Calculated properties

[r2SCAN meta-GGA] HfBaAs2O8 (C2/m): calculated band gap = 4.9 eV
[r2SCAN meta-GGA] La10MgCd (I4/mmm): bulk modulus = 25 GPa
[GGA-PBEsol] Cu2SrS2 (P-3m1): lowest optical phonon at the zone centre (negative if imaginary) = 66.49 cm⁻¹
[PET-OMat-S (machine-learned potential)] InNaLi2Cl6 (R3), biaxial ε∥ = -1.6%, (10-10) plane (remark: without LO-TO splitting): top optical phonon = 273 cm-1
[r2SCAN meta-GGA] rock-salt scandium phosphide: calculated band gap = 0.0 eV; vs measured: band gap = 1.1 eV
[GGA-PBEsol] Mg3TiPd4 (P4/mmm): energy of formation = -0.7 eV/atom
[DFT-LDA] rock-salt SrS (Fm-3m), +1.6% uniaxial strain along [111], other dimensions held: calculated smallest direct gap = 2.775 eV; vs measured: unstrained SrS (NaCl structure, Fm-3m): smallest direct gap = 4.83 eV (2 K, at X)
[SevenNet-l3i5 (machine-learned potential)] Ca2Ni3Sn (R-3m): volume = 18 Å³/atom